DFT results

crystal  case  theory  remark  result
Si-C bond cleavage of the SiF₃-CH₂F cluster by molecular HF in aqueous solution (pristine or plasma-exposed low-k film model)  3 added explicit waters, c(etchant) = 1 mol/L, along the associative path  r²SCAN-D4/SMD//B3LYP-D4  this method missed its lab check  ΔG of the reactant complex vs. separated reactants (25 °C) 23.2 kJ mol⁻¹; Gibbs energy of the first transition state relative to the separated reactants (Si-F forms, Si-O forms and H transfer, 25 °C) 59.5 kJ/mol; Gibbs free energy of the intermediate (adduct) relative to the separated reactants at 25 °C 16.0 kJ mol⁻¹; Gibbs energy at 25 °C of the second transition state, where the Si–C bond is cleaved and hydrogen is transferred, referenced to infinitely separated reactants 105.0 kJ mol⁻¹; ΔGPC relative to isolated reactants (T = 25 °C) -113.4 kJ mol⁻¹
Ge-Si bond oxidation by H₂O₂ + NH₃ in water (SiGe, cluster model GeH₂(OH)-SiH₃)  3 more explicit waters, c(etchant) = 1 mol/L, etchant preassembled, oxidation in multiple steps  ωB97M-V/SMD//B3LYP-D4  this method missed its lab check  ΔG of the reactant complex vs. separated reactants (25 °C) 23.1 kJ mol⁻¹; free energy of the Si–O bond-forming transition state TS1 relative to the isolated reactants at 25 °C 53.2 kJ mol⁻¹; Gibbs free energy of the intermediate (bond intact) relative to the separated reactants at 25 °C 42.4 kJ mol⁻¹; Gibbs energy of the second transition state relative to the separated reactants (Ge-O forms, Ge-Si breaks, O-O breaks and 2 H transfers, 25 °C) 70.2 kJ/mol; ΔGPC relative to isolated reactants (T = 25 °C) -421.8 kJ mol⁻¹